Crystal; Symmetry; Case; Method; Remark; Result
V₂WNi; #123; -; r2SCAN; -; DOS within ~0.4 eV of E_F 1.142 states/eV per atom
CaAuAl4Ge2; R-3m; In substituting for Al (next to 1 Au and 3 Ge), 1 in 16; PBEsol; -; DOS within ~0.4 eV of E_F 0.204 states/eV per atom
SrMg₅In₂; #71; Al_In defect, 1 in 6; BEEF-vdW; -; DOS within ~0.4 eV of E_F 0.405 states/eV per atom
Ba₂UCoO₆; #225; Ag_Co defect, 1 in 4; PBEsol; doubtful; "DOS within ~0.4 eV of E_F 0.375 states/eV per atom; degree of spin polarisation around E_F -62.30 %"
Pd₂Au₅Zn; #55; Li_Au defect (site 2 of 3), 10% Li; GAM; -; DOS within ~0.4 eV of E_F 0.257 states/eV per atom
Sc₃FeSi₃; #12; Ta_Sc defect (10-fold site), 1 in 18; OFR2; -; DOS within ~0.4 eV of E_F 0.616 states/eV per atom
Y₅Si₃; #193; Ta_Y defect (15-fold site), 1 in 20; mBEEF; -; DOS within ~0.4 eV of E_F 0.558 states/eV per atom
La₂AuGe; #123; neutral Auᵢ defect, 32-atom cell; PBEsol; -; DOS within ~0.4 eV of E_F 0.805 states/eV per atom
ZrTi4VN6; P1; neutral Ti vacancy (site 3 of 4), 36-atom cell; mBEEF; -; DOS within ~0.4 eV of E_F 0.397 states/eV per atom
Sc₃TiIr₄; #123; -; r²SCAN+SOC; -; DOS within ~0.4 eV of E_F 0.461 states/eV per atom
YIn₁₅P₁₆; #229; -; HSE06; -; DOS within ~0.4 eV of E_F 0.398 states/eV per atom
In₂Ga₆N₇Sb; #6; -; r2SCAN; -; DOS within ~0.4 eV of E_F 0.107 states/eV per atom
IrNi₂InB; #10; -; r2SCAN; -; DOS within ~0.4 eV of E_F 0.445 states/eV per atom
Ta₂W₂S₃Se₅; #156; neutral V_W defect (site 2 of 2), 48-atom cell; rVV10; -; DOS within ~0.4 eV of E_F 0.528 states/eV per atom
Ti₅VN₃; #65; -; HSE06; -; DOS within ~0.4 eV of E_F 0.380 states/eV per atom
HfPtGa; #190; -; HSE06; -; DOS within ~0.4 eV of E_F 0.213 states/eV per atom
MgAg₆Al; #123; -; MS1; -; DOS within ~0.4 eV of E_F 0.278 states/eV per atom
TiCrCo2; P4/mmm; -; LDA; -; "DOS within ~0.4 eV of E_F 0.872 states/eV per atom; degree of spin polarisation around E_F 38.62 %; maximum local spin moment 2.268 Bohr magnetons"
Y₂Ag₂MgGa₂; #12; -; SG4; -; "DOS within ~0.4 eV of E_F 0.573 states/eV per atom; formation energy referenced to the C2/m phases of Y₂Ag₂Ga₃ and Y₂Ag₂Mg₃ -19.97 meV per atom"
AgAu₇CuSn₂; #8; -; HSE06; -; DOS within ~0.4 eV of E_F 0.265 states/eV per atom
AgCuAl₂; #156; Ga_Al defect (next to 3 Ag and 9 Al), 1 in 18; r2SCAN; -; DOS within ~0.4 eV of E_F 0.275 states/eV per atom
Co₇Cu; #166; Fe_Co defect (site 4 of 4), 3.57% Fe; PBEsol; -; "DOS within ~0.4 eV of E_F 1.046 states/eV per atom; degree of spin polarisation around E_F -57.75 %; net μ_spin per cell 45.11 Bohr magnetons; maximum local spin moment 2.512 Bohr magnetons"
Mg₆IrBi₂; #157; -; r2SCAN; -; DOS within ~0.4 eV of E_F 0.289 states/eV per atom
Mg3Y3PtPd2; P31m; neutral Mg-on-Pd antisite, 54-atom cell; PBEsol; -; DOS within ~0.4 eV of E_F 0.737 states/eV per atom